{"compound": "Nb5In", "space_group": "P4/mmm, no. 123", "system": "(101) facet, film thickness 9.6 Å", "method": "PET-OMat-S (machine-learned potential)", "γ_surf [J/m²]": 1.95}
{"compound": "Hf3Zr6N", "space_group": "Cmc2_1, no. 36", "system": "(110) facet, film thickness 8.3 Å", "method": "r2SCAN+SOC", "γ_surf [J/m²]": 1.87}